{"compound": "Ge(110):H (1 H per top Ge)", "system": "etch step (*Ge)(*GeH)2GeCl + HF(g) → (*Ge)(*GeH)GeClF + *GeH2 (HF breaking the Ge-Ge chain bond), computational cell spanning 1.36 nm² in the surface plane", "method": "transition-state theory on r²SCAN+rVV10", "remark": "this method missed its lab check on barriers", "log10 of the forward rate per vacant site (s⁻¹) from the gas at a reactant partial pressure of 1 Torr and 25 °C": -29.8, "log10 of the forward rate per vacant site (s⁻¹) from the gas at a reactant partial pressure of 1 Torr and 250 °C": -15.7, "log10 of the forward rate per vacant site (s⁻¹) from the gas at a reactant partial pressure of 1 Torr and 600 °C": -8.0, "log10(k/s⁻¹) for barrier crossing from the adsorbed state at 25 °C": -25.3, "log10(k/s⁻¹) for barrier crossing from the adsorbed state at 250 °C": -9.2, "log10(k/s⁻¹) for barrier crossing from the adsorbed state at 600 °C": -0.6}
{"compound": "β-Si3N4(0001) with 6.0 OH and 6.0 NH per nm²", "system": "reaction O-H* + WF6 → O-WF5* + HF (first ligand exchange), 1.50 nm² cell", "method": "transition-state theory on RPBE//r²SCAN+rVV10", "remark": "r2SCAN+rVV10 missed its lab check on barriers; a lower path may exist", "log10 of the gas-surface reaction rate per available site (s⁻¹) at a reactant partial pressure of 1 Torr and 100 °C": -21.5, "log10 of the gas-surface reaction rate per available site (s⁻¹) at a reactant partial pressure of 1 Torr and 200 °C": -16.8, "log10 of the gas-surface reaction rate per available site (s⁻¹) at a reactant partial pressure of 1 Torr and 300 °C": -13.7, "log10 of the gas-surface reaction rate per available site (s⁻¹) at a reactant partial pressure of 1 Torr and 400 °C": -11.5}
{"compound": "Br-terminated Si(100)-(2×1) (one Br per dimer atom)", "system": "etch step (*Si)2SiBr2 + H2O(g) → (*Si)SiBr2(OH) + *SiH (H2O breaking the Si-Si back bond; once the site has reacted with 1 Br2), computational cell spanning 1.18 nm² in the surface plane", "method": "transition-state theory on rev-vdW-DF2//r²SCAN+rVV10", "remark": "r2SCAN+rVV10 missed its lab check on barriers; includes the strain of a crowded layer; one ligand starts as a bridge to another atom; other bonds change too", "log10 of the forward rate per vacant site (s⁻¹) from the gas at a reactant partial pressure of 1 Torr and 25 °C": -4.8, "log10 of the forward rate per vacant site (s⁻¹) from the gas at a reactant partial pressure of 1 Torr and 250 °C": -2.3, "log10 of the forward rate per vacant site (s⁻¹) from the gas at a reactant partial pressure of 1 Torr and 600 °C": -0.9, "log10(k/s⁻¹) for barrier crossing from the adsorbed state at 25 °C": 1.8, "log10(k/s⁻¹) for barrier crossing from the adsorbed state at 250 °C": 5.3}
{"compound": "hydroxylated monoclinic HfO2(-111) with 2.3 terminal and 2.3 bridging OH/nm²", "system": "reaction O-Zr(C5H5)(NMe2)2* + H2O → O-Zr(C5H5)(NMe2)(OH)* + HNMe2 (co-reactant's ligand exchange; following O-H* + ZrCp(NMe2)3 → O-Zr(C5H5)(NMe2)2* + HNMe2; the grafted Zr is bonded to two O of the surface), cell cross-section 1.31 nm² parallel to the surface", "method": "transition-state theory on ωB97M-V//r²SCAN+rVV10", "remark": "r2SCAN+rVV10 missed its lab check on barriers; a higher saddle may lie on the way; the barrier may be largely the molecule's release from another site", "log10 of the rate in s⁻¹ per unoccupied site for gas-phase reactant at 1 Torr crossing the barrier at 300 °C": -6.6, "log10 of the rate in s⁻¹ per unoccupied site for gas-phase reactant at 1 Torr crossing the barrier at 400 °C": -5.4, "log10(k/s⁻¹) from the adsorbed state at 100 °C": -16.7, "log10(k/s⁻¹) from the adsorbed state at 200 °C": -10.5, "log10(k/s⁻¹) from the adsorbed state at 300 °C": -6.4, "log10(k/s⁻¹) from the adsorbed state at 400 °C": -3.6}
{"compound": "α-cristobalite SiO2(101) with 4.9 single Si-OH groups per nm²", "system": "reaction O-Fe(C5H5)* + H2O → O-Fe(OH)* + CpH (co-reactant's ligand exchange; following O-H* + FeCp2 → O-Fe(C5H5)* + CpH; the grafted Fe is bonded to one O and one OH of the surface), cell cross-section 1.63 nm² parallel to the surface", "method": "transition-state theory on RPBE//r²SCAN+rVV10", "remark": "r2SCAN+rVV10 missed its lab check on barriers", "log10 of the rate in s⁻¹ per unoccupied site for gas-phase reactant at 1 Torr crossing the barrier at 100 °C": -2.4, "log10 of the rate in s⁻¹ per unoccupied site for gas-phase reactant at 1 Torr crossing the barrier at 200 °C": -1.4, "log10 of the rate in s⁻¹ per unoccupied site for gas-phase reactant at 1 Torr crossing the barrier at 300 °C": -0.8, "log10 of the rate in s⁻¹ per unoccupied site for gas-phase reactant at 1 Torr crossing the barrier at 400 °C": -0.4}
{"compound": "HfF4 surface with (100) orientation", "system": "ligand transfer F* + SiI4 → I* + SiFI3, which hands I to a top Hf atom (originally bonded to 6 F), simulation cell with a 1.52 nm² cross-section parallel to the surface", "method": "transition-state theory on RPBE//r²SCAN+rVV10", "remark": "r2SCAN+rVV10 missed its lab check on barriers", "base-10 logarithm of the forward rate per unoccupied site in s⁻¹, from the gas at 1 Torr, 150 °C": -25.3, "base-10 logarithm of the forward rate per unoccupied site in s⁻¹, from the gas at 1 Torr, 250 °C": -20.7, "base-10 logarithm of the forward rate per unoccupied site in s⁻¹, from the gas at 1 Torr, 350 °C": -17.5}
{"compound": "H-terminated 3C-SiC(001)-(2×1)", "system": "reaction SiHCl(g) + H* → SiH2Cl* (insertion in a surface bond) at a surface Si atom, cell cross-section 1.52 nm² parallel to the surface", "method": "transition-state theory on RPBE//r²SCAN+rVV10", "remark": "not checked against measurements", "log10 of the rate in s⁻¹ per unoccupied site for gas-phase reactant at 1 Torr crossing the barrier at 1100 °C": 1.3, "log10 of the rate in s⁻¹ per unoccupied site for gas-phase reactant at 1 Torr crossing the barrier at 1350 °C": 1.5, "log10 of the rate in s⁻¹ per unoccupied site for gas-phase reactant at 1 Torr crossing the barrier at 1600 °C": 1.6}
{"compound": "H-covered (000-1) surface of InN", "system": "reaction InCH3(g) + H* → InH(CH3)* (insertion in a surface bond) at a surface N atom, fractional H surface coverage 0.75, slab supercell with 1.30 nm² surface area per side", "method": "transition-state theory on r²SCAN+rVV10", "remark": "not checked against measurements", "log10 of the rate in s⁻¹ per unoccupied site for gas-phase reactant at 1 Torr crossing the barrier at 400 °C": 1.5, "log10 of the rate in s⁻¹ per unoccupied site for gas-phase reactant at 1 Torr crossing the barrier at 550 °C": 1.7, "log10 of the rate in s⁻¹ per unoccupied site for gas-phase reactant at 1 Torr crossing the barrier at 700 °C": 1.9, "log10(k/s⁻¹) from the adsorbed state at 400 °C": 1.9, "log10(k/s⁻¹) from the adsorbed state at 550 °C": 4.0, "log10(k/s⁻¹) from the adsorbed state at 700 °C": 5.4}
{"compound": "hydroxylated cubic bixbyite Y2O3(111) with 3.1 bridging OH groups per nm²", "system": "reaction O-Y(C5H5)2* + H2O → O-Y(C5H5)(OH)* + CpH (co-reactant's ligand exchange; following O-H* + YCp3 → O-Y(C5H5)2* + CpH; the grafted Y is bonded to one O and one OH of the surface), cell cross-section 1.94 nm² parallel to the surface", "method": "transition-state theory on ωB97M-V//r²SCAN+rVV10", "remark": "r2SCAN+rVV10 missed its lab check on barriers; the barrier may be largely the molecule's release from another site", "log10 of the rate in s⁻¹ per unoccupied site for gas-phase reactant at 1 Torr crossing the barrier at 300 °C": 0.3, "log10 of the rate in s⁻¹ per unoccupied site for gas-phase reactant at 1 Torr crossing the barrier at 400 °C": 0.7, "log10(k/s⁻¹) from the adsorbed state at 100 °C": -3.9, "log10(k/s⁻¹) from the adsorbed state at 200 °C": -0.4, "log10(k/s⁻¹) from the adsorbed state at 300 °C": 1.9, "log10(k/s⁻¹) from the adsorbed state at 400 °C": 3.6}
{"compound": "F-covered monoclinic ZrO2(-111), 18.0 F atoms/nm²", "system": "ligand transfer F* + NbCl5 → Cl* + NbFCl4, which hands Cl to a top Zr atom (originally bonded to 5 F and 3 O), simulation cell with a 1.33 nm² cross-section parallel to the surface", "method": "transition-state theory on r²SCAN+rVV10", "remark": "this method missed its lab check on barriers; a higher saddle may lie on the way; the products lie above the transition state; the starting site has a lower form; the surface is metastable, as it has a lower form", "base-10 logarithm of the forward rate per unoccupied site in s⁻¹, from the gas at 1 Torr, 150 °C": 2.2, "base-10 logarithm of the forward rate per unoccupied site in s⁻¹, from the gas at 1 Torr, 250 °C": 1.7, "base-10 logarithm of the forward rate per unoccupied site in s⁻¹, from the gas at 1 Torr, 350 °C": 1.4, "log10(k/s⁻¹) from the adsorbed state at 150 °C": 5.8, "log10(k/s⁻¹) from the adsorbed state at 250 °C": 7.0, "log10(k/s⁻¹) from the adsorbed state at 350 °C": 7.8}
{"compound": "otherwise H-passivated Si(110) surface", "system": "reaction C2H4(g) → C2H4* (addition to dangling bonds; one C atom bonds to each site) at two top atoms that face each other across a trough (bare Ge and bare Ge), cell cross-section 1.25 nm² parallel to the surface", "method": "transition-state theory on r²SCAN+rVV10", "remark": "this method missed its lab check on barriers", "log10 of the rate in s⁻¹ per unoccupied site for gas-phase reactant at 1 Torr crossing the barrier at 400 °C": 3.1, "log10 of the rate in s⁻¹ per unoccupied site for gas-phase reactant at 1 Torr crossing the barrier at 600 °C": 2.9, "log10 of the rate in s⁻¹ per unoccupied site for gas-phase reactant at 1 Torr crossing the barrier at 800 °C": 2.8, "log10 of the rate in s⁻¹ per unoccupied site for gas-phase reactant at 1 Torr crossing the barrier at 1000 °C": 2.8, "log10(k/s⁻¹) from the adsorbed state at 400 °C": 11.6, "log10(k/s⁻¹) from the adsorbed state at 600 °C": 11.8}
{"compound": "otherwise uncovered (110) surface of AlSb", "system": "reaction AsH3(g) + CH3* → AsH2* + CH4(g) (exchange with a surface group; the molecule's H atom bonds to the surface group's C atom, and the rest of the molecule stays on the surface) at a surface Al atom, H bonded to a neighbouring Sb, A = 1.61 nm² per cell", "method": "transition-state theory on HSE06-D3(BJ)//r²SCAN+rVV10", "remark": "not checked against measurements", "log10 of the rate in s⁻¹ per unoccupied site for gas-phase reactant at 1 Torr crossing the barrier at 400 °C": 1.7, "log10 of the rate in s⁻¹ per unoccupied site for gas-phase reactant at 1 Torr crossing the barrier at 550 °C": 1.7, "log10 of the rate in s⁻¹ per unoccupied site for gas-phase reactant at 1 Torr crossing the barrier at 700 °C": 1.8, "log10(k/s⁻¹) from the adsorbed state at 400 °C": 4.3, "log10(k/s⁻¹) from the adsorbed state at 550 °C": 5.7, "log10(k/s⁻¹) from the adsorbed state at 700 °C": 6.6}